DFT results

Formula & Symmetry & Functional & Mean interatomic distance between germanium and its 6 nearest neighbouring atoms [Å] \\
\hline
PbGe$_3$O$_8$ & Immm & GGA-PBEsol & 1.928 \\